| formula | case | theory | remark | result |
|---|---|---|---|---|
| additional zinc atom in the amorphous Ti42Si8N50 matrix | largest-void insertion with ionic relaxation, mean of the per-site values | DFT (r2SCAN) | a learned potential made the glass | Bader charge of Zn (at the easiest hop's saddle) 0.82 e; Bader volume of Zn (at the easiest hop's saddle) 11.2 Å³; magnetic moment of Zn (at the easiest hop's saddle) 0 μB; distance from Zn to its nearest atom (at the easiest hop's saddle) 2.00 Å |
| cubic ZnSe | phosphorus substituting for selenium, charge -1, atom: Zn with 1 P at 2.28 Å and 3 Se at 2.50 Å, 2.3 Å from the defect | DFT (r2SCAN) | - | Bader charge of Zn (ground state) 0.73 e; change in the Bader charge of Zn (from the perfect crystal) -0.07 e |
| wurtzite ZnO(10-10) face after fluorination to 11.9 F atoms per nm² | surface Zn atom (bonded to 2 F and O, and to F of the adsorbate; 1.1 Å below the adsorbate-free surface's top heavy atom) beside reacted F2 (split into 2 × F (on Zn)), surface coverage 0.75 nm⁻² | r2SCAN on r2SCAN+rVV10 geometries | the surface is metastable, as it has a lower form; other products may be lower | Bader charge of Zn (ground state) 1.44 e; Bader charge of Zn (with the core hole, counting its charge) 2.04 e |
| hydroxylated (-111) facet of m-ZrO2 bearing 2.3 terminal and 2.3 bridging OH groups plus 2.3 adsorbed H2O per nm² | Zn atom (in C2H5Zn; bonded to C, and to 3 O of the surface) of the adsorbed product of the step O-H* + ZnEt2 → O-ZnEt* + C2H6, surface coverage 0.75 nm⁻² | r2SCAN on r2SCAN+rVV10 geometries | the product may have lower forms | Bader charge of Zn (ground state) 1.06 e; Bader charge of Zn (with the core hole, counting its charge) 1.64 e; adsorbate's gain of Bader electrons with the core hole (which overstates the charge transfer) 0.25 |
| wurtzite AlN | zinc substituting for aluminum neighboring zirconium substituting for aluminum, charge 0, atom: Zn with 4 N at 2.00 to 2.06 Å, part of the defect | DFT (r2SCAN) | - | Bader charge of Zn (ground state) 1.07 e |
| Ge(100)-(2×1), with one SH and one H on each dimer, and every SH on the same side of the row | Zn atom (in C2H5Zn; bonded to C, and to 2 S of the surface) of the adsorbed product of the step S-H* + ZnEt2 → S-ZnEt* + C2H6, coverage 0.78 per nm² | r2SCAN on r2SCAN+rVV10 geometries | the product may have lower forms | Bader charge of Zn (ground state) 0.81 e; Bader charge of Zn (with the core hole, counting its charge) 1.30 e; adsorbate's gain of Bader electrons with the core hole (which overstates the charge transfer) 0.35 |
| zinc blende GaP | zinc substituting for gallium neighboring the phosphorus vacancy, charge 0, atom: Zn with 3 P at 2.29 Å, part of the defect | DFT (r2SCAN) | the vacancy's electrons may be shared out unevenly | Bader charge of Zn (ground state) 0.60 e |
| bare zinc-blende ZnS(110) | surface Zn atom (bonded to 3 S, and to O of the adsorbate; 0.3 Å below the adsorbate-free surface's top heavy atom; one of 2 alike) beside intact adsorbed MoO2Cl2, surface coverage 0.82 nm⁻² | r2SCAN on r2SCAN+rVV10 geometries | - | Bader charge of Zn (ground state) 1.00 e; Bader charge of Zn (with the core hole, counting its charge) 1.50 e |